amorphous SiO2 bearing 2.1 trimethylsiloxy groups and 2.1 OH groups per nm², etch step (*O)3Si(OH) + HF(g) + NH3(g) → (*O)2SiF(OH) + *OH + NH3(g) (HF breaking the Si-O back bond, with NH3 as the proton's relay), reaction site: Si, initial bonds to O: 1.60, 1.61, 1.62 and 1.65 Å, bond broken: 1.61 Å, cell area: 1.45 nm² / HSE06-D3(BJ)//r2SCAN+rVV10 (remark: one patch of a glass that a learned potential made; one site of one small amorphous model) / calculated gap of the thin slab with its surface states (before the step): 6.50 eV / highest occupied level of the slab (before the step, relative to vacuum): -7.68 eV / lowest unoccupied level of the slab (before the step, relative to vacuum): -1.18 eV / calculated gap of the thin slab with its surface states (after the step, with any gaseous product gone): 6.53 eV / highest occupied level of the slab (after the step, with any gaseous product gone, relative to vacuum): -7.60 eV / lowest unoccupied level of the slab (after the step, with any gaseous product gone, relative to vacuum): -1.07 eV